Computed values

Compound	Symmetry	System	Theory	Remark	Mean electron mass [electron masses]
GaVO4	C2/m	-	HSE12	doubtful	1.86
AlGa₃P₂Sb₂	Cmm2	-	r²SCAN	doubtful	0.17
Li₄NCl	R3̄m	+1% biaxial strain in the (0001) plane, other dimensions held	DFT-LDA	-	0.42
Ba4BiSb3O10	P1	-	GGA-PBEsol	doubtful: two programs disagree under PBEsol	0.85
ZrSc₂CaO₆	R3̄	-	r²SCAN	doubtful	1.66
CuK₄TlO₂S	P4/mmm	-	HISS+SOC	-	0.46
HgZn4Se4Te	Imm2	-	DFT-LDA	-	0.05
BiMg₂SbO₆	R3̄	-	HISS	doubtful	0.91
CaAl2Te4	I422	-	GGA-PBEsol	-	0.27
Ge₂Nb₂O₇	C2/m	-	r²SCAN	doubtful	1.38
PdCs₂Te₂	Immm	-	r²SCAN	-	0.66
CsRbCdZn2O4	Cm	-	mTASK	-	0.43